Computed values

## Ni-terminated δ-Ni2Si(100) with Si substituted for one first-layer Ni atom, axes b < a < c
rev-vdW-DF2 results
remark: this method missed its lab check on pure metals; the clean slab may be magnetic
formation energy of substitutional Si on the Ni site, referenced to solid Si and ferromagnetic solid Ni: -0.02 eV

## In occupying a single Ru vacancy in CsCl-type RuSi, 2.2 Å below the mixed Ru–Si termination of the (110) surface
BEEF-vdW on rescaled rev-vdW-DF2 geometries results
remark: the same calculation in rev-vdW-DF2 missed its lab check on pure metals
substitutional incorporation energy (In source: gaseous InH3 minus 3/2 H2, Ru sink: crystalline Ru): 1.57 eV
energy of segregation from the corresponding site 4.2 Å deep to this site (negative if favorable): -0.93 eV

## single gallium solute atom on a substitutional site 3.1 Å below the (100) surface of tungsten
RPBE on rescaled rev-vdW-DF2 geometries results
remark: the same calculation in rev-vdW-DF2 missed its lab check on pure metals
substitutional incorporation energy (Ga source: gaseous GaH3 minus 3/2 H2, W sink: crystalline W): -0.45 eV
energy of segregation from the corresponding site 4.6 Å deep to this site (negative if favorable): -0.41 eV

## Al in place of one Ru atom in the top plane of the Al/Ru-terminated RuAl(110) surface
BEEF-vdW on rescaled rev-vdW-DF2 geometries results
remark: the same calculation in rev-vdW-DF2 missed its lab check on pure metals
E_sub (Al replacing Ru, solid Al and Ru as references): -0.78 eV
energy of segregation from the corresponding site 4.2 Å deep to this site (negative if favorable): -1.07 eV

## Al-terminated Al3Ta(110) with one Ta atom 4.0 Å below the surface replaced by Br, Br relaxes off the site
r2SCAN+rVV10 on rescaled rev-vdW-DF2 geometries results
remark: the same calculation in rev-vdW-DF2 missed its lab check on pure metals
Br_Ta defect formation energy with chemical potentials fixed by gas-phase HBr minus ½ H2 for Br and the elemental solid for Ta: 3.89 eV

## substitutional B at a top-layer Si site of the Si/Ti-terminated TiSi(210) surface, axes b < c < a
BEEF-vdW on rescaled rev-vdW-DF2 geometries results
remark: the same calculation in rev-vdW-DF2 missed its lab check on pure metals
substitutional incorporation energy (B source: gaseous BH3 minus 3/2 H2, Si sink: crystalline Si): 0.30 eV
energy of segregation from the corresponding site 5.0 Å deep to this site (negative if favorable): 0.69 eV

## stepped Mo(321) with one Mo atom at a depth of 4.0 Å replaced by Si
rev-vdW-DF2 results
remark: this method missed its lab check on pure metals
E_sub (Si replacing Mo, solid Si and Mo as references): -0.36 eV

## substitutional lanthanum on an tungsten site in a-WN, mean over sites
PBEsol on r2SCAN geometries results
remark: not checked against measurements; a learned potential made the glass
substitutional formation energy referenced to bulk La and bulk W: -0.70 eV

## Al in place of one Ir atom 4.4 Å below the Ir(111) surface
RPBE on rescaled rev-vdW-DF2 geometries results
remark: the same calculation in rev-vdW-DF2 missed its lab check on pure metals
E_sub (Al replacing Ir, solid Al and Ir as references): -1.32 eV

## Si-terminated TaSi2(10-12) with one Ta atom 3.3 Å below the surface replaced by Mo
rev-vdW-DF2 results
remark: this method missed its lab check on pure metals
E_sub (Mo replacing Ta, solid Mo and Ta as references): 0.15 eV
energy of segregation from the corresponding site 4.2 Å deep to this site (negative if favorable): -0.03 eV

## Al-terminated γ-TiAl(110) with one Ti atom replaced by Pt at a depth of 1.3 Å, indices of the four-atom cell
rev-vdW-DF2 results
remark: this method missed its lab check on pure metals
E_sub (Pt replacing Ti, solid Pt and Ti as references): -1.20 eV
energy of segregation from the corresponding site 4.2 Å deep to this site (negative if favorable): -0.36 eV

## B in place of one Cu atom 4.1 Å below the Cu(111) surface
BEEF-vdW on rescaled rev-vdW-DF2 geometries results
remark: the same calculation in rev-vdW-DF2 missed its lab check on pure metals
substitutional incorporation energy (B source: gaseous BH3 minus 3/2 H2, Cu sink: crystalline Cu): 1.03 eV